Simulation summary

crystal	space group	system	method	workfunction [eV]
HfNiPd(001)	No. 129	NM calculation	r2SCAN	4.41